Computed values

Calculations on a parallel GaSe homobilayer undergoing a sliding-induced stacking transition from AbbA BccB to AbbA CaaC (anion sites in capitals, lowest plane first, at a biaxial strain of +4%) with DFT-LDA (remark: not checked against measurements) yield a cell parameter a (kept at the isolated-layer value, including the applied strain) of 3.855 Å, a change in electrostatic potential difference across the slab (vacuum above minus vacuum below) of 36.5 mV, a switchable 2D sheet polarization (half the size of the change in dipole per area normal to the plane) of 0.162 pC/m, an activation energy for interlayer sliding of 20.15 meV per unit cell, a sliding energy barrier per unit area of 1.566 meV Å⁻² and a maximum shear stress along the interlayer sliding path of 361 MPa.